Computed values

Task: estimate the DFT (r2SCAN) result for Zr₂Cu (I4/mcm, no. 140).
Answer: calculated Eg 0.00 eV
Measurements on Zr2Cu (I4/mmm) find a band gap of 0 eV (a metal, no gap).

Q: What does the study of doping limits (r²SCAN, against HSE06's band edges) give for ordered LiMg₀.₅Zn₀.₅N (P4̄m2, no. 115)?
A: The lowest Fermi level attainable by p-type doping, referenced to the VBM is 0.77 eV and the n-type Fermi-level pinning position below the conduction band edge is 1.20 eV.

Task: estimate the DFT (r2SCAN) result for Ho₆Cu₂In (Immm, no. 71).
Answer: E_f -0.29 eV/atom

Q: What does r²SCAN+rVV10 give for YScIn (P63/mmc)?
A: The average surface energy γ_avg of the Wulff particle is 1.25 J/m2, the Wulff shape flatness is 1, the elongation ratio of the Wulff shape is 1.18, the equilibrium crystal shape (ECS) sphericity Ψ is 0.93 and the energy of formation for a particle 5 nanometres in size is -0.216 eV/atom.

Task: estimate the r²SCAN+rVV10 result for Nb2IrTe6 (P-31m).
Answer: mass density 7.61 g cm⁻³, ΔE vs. competing phases 156 meV per atom, cohesive energy per atom 4.36 eV/atom and Fermi-level density of states 0.32 per eV per atom

Q: What does DFT (r2SCAN) give for a (210)-oriented surface of Pd₄InSb (Pnma, no. 62)?
A: The work function Φ is 4.66 eV.

Task: estimate the DFT (r2SCAN) result for VCo₂B₄ (Immm, no. 71).
Answer: E_f -0.51 eV/atom

Task: estimate the DFT (r2SCAN) result for a (100)-oriented surface of inverse perovskite Ti₃InN (remark: on the Ti2N side of (100), next to Ti).
Answer: ΔE‡_diss(N₂*, r²SCAN) 0.83 eV

Task: estimate the hybrid DFT (HSE06) result for Hg₇Zn₂₄GeSe₃₂ (Cm, no. 8).
Answer: calculated energy gap including spin-orbit interaction 1.12 eV, mass density 5.86 g cm⁻³ and ΔE vs. competing phases 24 meV per atom

Q: What does DFT (r2SCAN) give for La₂FeGaO₆ (P2₁/c, no. 14)?
A: The maximum atomic magnetic moment μ_max is 3.89 μB, the magnetization is 0.00 T and the E(lowest non-FM order) − E(FM) is -30 meV per magnetic atom.

Task: estimate the r²SCAN+rVV10 result for NbS₂ICl (P1̄, no. 2).
Answer: E_f -1.02 eV/atom

Q: What does DFT (r2SCAN) give for Fe₆Ga₂B (P6̄2m, no. 189)?
A: The G is 79 GPa and the elastic modulus is 204 GPa.

Task: estimate the r²SCAN+rVV10 result for CaLa₂PtO₆ (P2₁/c, no. 14).
Answer: total magnetic moment per atom 0.00 μB/atom

Task: estimate the r²SCAN+rVV10 result for W₁₁MoO₃₆ (P1, no. 1).
Answer: average volume per atom 12.7 A^3/atom

Task: estimate the r²SCAN+rVV10 result for Cs₂CaBr₄ (I4/mmm, no. 139).
Answer: average volume per atom 40.3 A^3/atom

Task: estimate the DFT (r2SCAN) result for Ba₃InN (Pm3̄m, no. 221) (no spin).
Answer: average volume per atom 34.7 A^3/atom

Q: What does r²SCAN+rVV10 give for Zn₃TeSe₂ (Cc, no. 9)?
A: The G is 28 GPa and the elastic modulus is 73 GPa.

Task: estimate the DFT (r2SCAN) result for FePd8 (I4/mmm).
Answer: maximum atomic magnetic moment μ_max 3.60 μB, magnetization 0.56 T, Fermi-level spin polarization magnitude 64 % and E(lowest non-FM order) − E(FM) 108 meV per magnetic atom

Task: estimate the r²SCANh result for CuHg₈Zn₇O₁₆ (P1̄, no. 2) (remark: the magnetic order is undecided).
Answer: maximum atomic magnetic moment μ_max 0.73 μB, magnetization 0.03 T and E(lowest non-FM order) − E(FM) 0.0 meV per magnetic atom

Q: What does DFT (r2SCAN) give for FeGeSi₃₀ (P1, no. 1)?
A: The total magnetic moment per atom is 0.00 μB/atom.

Task: estimate the DFT (r2SCAN) result for a neutral O vacancy in SrAlTaO5 (C2/c).
Answer: vacancy-induced change in total magnetic moment 0.00 μB

Q: What does r²SCAN+rVV10 give for ordered In₀.₁₂₅Ga₀.₈₇₅Sb (F4̄3m, no. 216)?
A: The B0 is 54 GPa.

Task: estimate the r²SCAN+rVV10 result for Bi₂ZnTiO₆ (Cm, no. 8).
Answer: B0 81 GPa

Task: estimate the r²SCAN+rVV10 result for ZrTiTe3 (P-31c).
Answer: maximum atomic magnetic moment μ_max 0.99 μB, magnetization 0.00 T, Fermi-level spin polarization magnitude 0.00 % and E(lowest non-FM order) − E(FM) -9 meV per magnetic atom

Q: What does r²SCAN+rVV10 give for MgZn2-type BaMg₂?
A: The mass density is 3.08 g cm⁻³, the ΔE vs. competing phases is -29 meV per atom, the cohesive energy per atom is 2.05 eV/atom and the Fermi-level density of states is 0.78 per eV per atom.

Q: What does DFT (r2SCAN) give for a (121)-oriented surface of Sc₃PN (Pnma, no. 62)?
A: The work function Φ is 2.80 eV.

Q: What does DFT (PBEsol) give for ScHf (P6̄m2, no. 187)?
A: The E_f is 0.01 eV/atom.

Task: estimate the DFT (r2SCAN) result for Rb₂HgCl₂F₂ (I4/mmm, no. 139).
Answer: conduction-band effective mass 0.60 mₑ

Task: estimate the DFT (r2SCAN) result for Nd₅Sb₃ (P6₃/mcm, no. 193).
Answer: G 35 GPa and elastic modulus 88 GPa

Task: estimate the DFT (r2SCAN) result for FePd7 (I4/mmm).
Answer: average volume per atom 14.7 A^3/atom

Q: What does DFT (r2SCAN) give for ScMnGe (P6̄2m, no. 189)?
A: The mass density is 5.53 g cm⁻³, the ΔE vs. competing phases is -48 meV per atom, the cohesive energy per atom is 4.39 eV/atom and the Fermi-level density of states is 0.61 per eV per atom.

Q: What does r²SCAN, harmonic give for La₂Pt₄In₃ (C2/m, no. 12)?
A: The frequency of the lowest-lying optic mode at the Brillouin-zone centre (r²SCAN, imaginary taken as negative) is 43 cm⁻¹, the largest vibrational wavenumber at the Brillouin-zone centre (r2SCAN, LO shift omitted) is 221 cm⁻¹, the r2SCAN frequency of the softest cell-doubling mode (imaginary shown as negative) is 20 cm⁻¹, the frequency of the leading phonon instability in r²SCAN (negative, 0 if no mode is unstable) is 0 cm⁻¹, the highest r2SCAN phonon frequency is 225 cm⁻¹ and the mode-averaged phonon frequency ω_avg from the r2SCAN meta-GGA is 94 cm⁻¹.